DFT results

| Compound | Space group | Case | Theory | Grain-interior phonon thermal conductivity parallel to a at 100 nm grain size [W/m-K] | Single-grain lattice thermal conductivity κl (b axis, 100 nm grain) [W/m-K] | Phonon thermal conductivity in the c direction inside one 100 nm grain [W/m-K] |
|---|---|---|---|---|---|---|
| yttrium sesquitelluride | C2/m | calculated at 300 K | r²SCAN+rVV10 | 2.3 | 2.0 | 1.9 |
| SnVO(PO4) | P-1 | at 600 K | r²SCAN+U | 1.4 | 1.5 | 1.3 |
| InLaTeO6 | P-31c | calculated at 300 K | r2SCAN | 4.2 | 4.2 | 3.6 |
| AgY3O6 | P-1 | calculated at 300 K | r2SCAN | 5.4 | 5.8 | 4.7 |
| Mg4NiO5 | C2/m | at 300 K | r²SCAN+U | 13 | 18 | 12 |
| Ag2CdGeS4 | Pna21 | at 300 K | r2SCAN | 0.36 | 0.40 | 0.41 |
| rhodium sesquisulfide | Pbcn | calculated at 600 K | r2SCAN | 5.2 | 6.9 | 6.8 |
| SnCuBiS4 | Imma | calculated at 300 K | r2SCAN | 1.1 | 1.1 | 1.1 |
| HfInSbO6 | P-31c | calculated at 300 K | r2SCAN | 5.5 | 5.5 | 4.9 |
| V3Ca2O8 | C2/m | calculated at 300 K | r²SCAN+U | 3.6 | 4.2 | 4.6 |
| Mg2CoTa2O8 | C2/c | at 600 K | r²SCAN+U | 2.0 | 2.3 | 2.9 |
| InMn2AgSe4 | I-42m | calculated at 300 K | r²SCAN+rVV10 | 1.1 | 1.1 | 0.99 |
| MoSnScO6 | P4_2nm | calculated at 300 K | r²SCAN+U | 8.2 | 8.2 | 7.6 |
| ordered BaTe0.8Se0.2 | Immm | calculated at 300 K | r²SCAN+rVV10 | 3.3 | 3.6 | 2.6 |
| TiRb2TeO6 | R3 | calculated at 600 K | r2SCAN | 1.8 | 1.8 | 0.85 |
| CuAlTeS | I212121 | at 300 K | r2SCAN | 2.2 | 2.0 | 1.9 |
| CdMg2SeS2 | Cmc2_1 | calculated at 300 K | r²SCAN+rVV10 | 2.3 | 2.9 | 4.3 |
| dolomite-type CaCoC2O6 | - | calculated at 600 K | r²SCAN+U | 2.7 | 2.7 | 2.1 |
| NaKSi2O5 | P2_1/c | calculated at 300 K | r2SCAN | 3.0 | 1.2 | 1.2 |
| RuAgTeO6 | P-31c | calculated at 600 K | r2SCAN | 3.3 | 3.3 | 0.81 |
| Sr3CoInO6 | R-3c | at 600 K | r²SCAN+U | 2.3 | 2.3 | 3.7 |
| PtNiF6 | R-3 | calculated at 300 K | r²SCAN+U | 6.8 | 6.8 | 9.2 |
| GaLuO3 | P6_3cm | calculated at 600 K | r2SCAN | 4.2 | 4.2 | 4.5 |
| columbite-type nickel(II) metavanadate | Pbcn | calculated at 300 K | r²SCAN+U | 3.7 | 3.7 | 6.0 |
| octalithium silicate | P6_3cm | calculated at 600 K | r2SCAN | 4.0 | 4.0 | 3.5 |
| RuSm3O7 | Amm2 | calculated at 300 K | r2SCAN | 2.5 | 1.7 | 1.6 |
| Fe2CuAgO4 | P-6m2 | calculated at 300 K | r²SCAN+U | 9.8 | 9.8 | 13 |
| Ba2LaC3O9F | P2_1/m | calculated at 300 K | r2SCAN | 1.3 | 1.5 | 1.2 |
| SnAlSbO6 | P-31c | calculated at 300 K | r2SCAN | 12 | 12 | 14 |
| tungsten dioxydifluoride | Cmcm | calculated at 300 K | r²SCAN+rVV10 | 8.3 | 8.1 | 1.3 |
| rhombohedral neodymium aluminium borate | - | calculated at 600 K | r2SCAN | 4.7 | 4.7 | 4.1 |
| Sr2Bi2O2Te3 | C2/m | at 300 K | r²SCAN+rVV10 | 0.68 | 2.0 | 0.82 |